DFT results

When P63/mmc MnAs(10-11) on P-3m1 ZrS2(0001) is calculated with r²SCAN+rVV10 (remark: this method failed a lab check: work of separation), the separation work is 0.895 J/m².
When TiSi₂(010) (Cmcm) on top of RuGe(100) is calculated with r²SCAN+rVV10, the shortest film–substrate distance is 2.37 Å and the interfacial dipole shift is -0.180 eV.